{"compound": "barium calcium yttrium sulfide (BaCaY2S5)", "space_group": "#11", "method": "r2SCAN meta-GGA", "calculated density [g/cm3]": 3.66, "cohesive energy per atom [eV/atom]": 5.43}
{"compound": "HfC2O6", "space_group": "#14", "method": "r²SCAN+rVV10", "calculated density [g/cm3]": 4.50, "signed distance to the hull of all other phases (positive above) [meV atom⁻¹]": 14, "cohesive energy per atom [eV/atom]": 6.55}
{"compound": "aluminum germanide (AlGe4)", "space_group": "#2", "method": "r2SCAN meta-GGA", "calculated density [g/cm3]": 4.79, "signed distance to the hull of all other phases (positive above) [meV atom⁻¹]": 62, "cohesive energy per atom [eV/atom]": 3.76, "Fermi-level density of states [per eV per atom]": 0.14}
{"compound": "AuAl2TiS5", "space_group": "P3m1", "method": "r²SCAN+rVV10", "calculated density [g/cm3]": 4.42, "signed distance to the hull of all other phases (positive above) [meV atom⁻¹]": 101, "cohesive energy per atom [eV/atom]": 4.62, "Fermi-level density of states [per eV per atom]": 0.30}